{"compound": "AlZn2Ta", "space_group": "P4/mmm", "method": "GGA-PBEsol", "formation energy per atom [eV per atom]": -0.18}
{"compound": "Cu3Mg2Sb", "space_group": "R-3m", "method": "r²SCAN+D3(BJ)-ATM", "formation energy per atom [eV per atom]": -0.08}